Formula  System  Method  Remark  Result
bare W(110)  reaction HfCp2Cl2 → Hf(C5H5)2Cl* + Cl* (HfCp2Cl2 = dichlorobis(cyclopentadienyl)hafnium) at a full inhibitor layer of aniline (bound by aniline → C6H6N* + ½ H2; 2.7 per nm²), 1.48 nm² cell, gas at 10 Pa  transition-state theory on r²SCAN+rVV10  not checked against measurements; from a constrained structure, not a true saddle; the top may be a constrained point on the way into the layer; with estimated vibrations  Arrhenius activation energy of the reaction from the adsorbed state at 250 °C 0.12 eV; log10(ν / s⁻¹) of the reaction out of the adsorbed state at 250 °C 12.0; log10 of the rate constant from the adsorbed state in s⁻¹ at 250 °C 10.8; log10(k$_{rev}$/s⁻¹) at 250 °C 10.6; log10 of the forward rate per site in s⁻¹ at 250 °C, ignoring the reverse reaction 4.0
OH-terminated a-MoO$_{3}$ (4.1 OH/nm²) as a model for molybdenum native oxide  reaction O-H* + Hf(NMe2)4 → O-Hf(NMe2)3* + HNMe2 (Hf(NMe2)4 = tetrakis(dimethylamido)hafnium) at a full inhibitor layer of bis(dimethylamino)dimethylsilane (bound by SiMe2(NMe2)2 + H* → SiC4H12N* + C2H7N; 2.0 per nm²), less one molecule per cell,, 10 Pa gas pressure, 1.46 nm² cell  transition-state theory on HSE06-D3(BJ)//r²SCAN+rVV10  not checked against measurements; from a constrained structure, not a true saddle; its electronic state is in doubt; one patch of a glass that a learned potential made; with estimated vibrations  Arrhenius activation energy of the reaction from the adsorbed state at 250 °C 0.48 eV; log10 of the rate constant from the adsorbed state in s⁻¹ at 250 °C 9.0; log10(k$_{rev}$/s⁻¹) at 250 °C 0.3; base-10 logarithm of the reactive sticking coefficient, 250 °C 0.0
clean TiN (100) facet  reaction [C4H7O2]* + MoO2Cl2 → Cl* + [C4H7O2]MoO2Cl* at a full inhibitor layer of butanoic acid (bound by nPrCOOH → C4H7O2* + ½ H2; 5.6 per nm²), 10 Pa gas pressure, 1.78 nm² cell  transition-state theory on optB88-vdW//r²SCAN+rVV10  not checked against measurements; from a constrained structure, not a true saddle; the adsorbed precursor is ionized, so this holds only at about one per cell; the constraint may raise the top; with estimated vibrations  Arrhenius activation energy of the reaction from the adsorbed state at 400 °C 1.93 eV; log10 of the rate constant from the adsorbed state in s⁻¹ at 400 °C -3.9; log10 of the forward rate per site in s⁻¹ at 400 °C, ignoring the reverse reaction -11.1
non-crystalline HfO$_{2}$ with 6.7 surface OH groups per square nanometer  reaction OH* + BuSH → SBu* + H2O (BuSH = butanethiol), 10 Pa gas pressure, 1.19 nm² cell  transition-state theory on ωB97M-V//r²SCAN+rVV10  r2SCAN+rVV10 missed its lab check on sticking probabilities; one patch of a glass that a learned potential made  Arrhenius activation energy of the reaction from the adsorbed state at 250 °C 0.70 eV; log10 of the rate constant from the adsorbed state in s⁻¹ at 250 °C 5.9; log10(k$_{rev}$/s⁻¹) at 250 °C 7.2; base-10 logarithm of the reactive sticking coefficient, 250 °C -1.9